SiSb2Te4 (space group R-3m); r²SCAN+rVV10; unit cell dimension a: 4.221 angstrom; lattice constant c: 41.47 angstrom; mass density: 6.087 g cm⁻³; average nearest-neighbor distance: 2.957 angstrom; average spacing between neighboring layers: 13.82 angstrom